Computed values

| compound | symmetry | system | theory | remark | isotropic ¹³C hyperfine coupling a [MHz] | axial ¹³C hyperfine coupling b (A∥ = a + 2b) [MHz] | net spin on the atom (in its Voronoi cell) [electrons] | net s spin on the atom (in its PAW sphere) [electrons] | net p spin on the atom (in its PAW sphere) [electrons] |
|---|---|---|---|---|---|---|---|---|---|
| 4H-SiC | No. 186 | P–H defect pair (P(Si)–H(i)), 4H polytype, charge +1, spin 1/2, on the hexagonal site of Si, about C3v symmetry, nucleus: C with 1 P at 1.77 Å and 3 Si at 1.92 to 1.93 Å, 1.77 Å from the atom with the most spin, mean of 3 alike | hybrid DFT (HSE06) | this charge is never the stable one | 14.5 | 4.96 | 0.044 | 0.002 | 0.015 |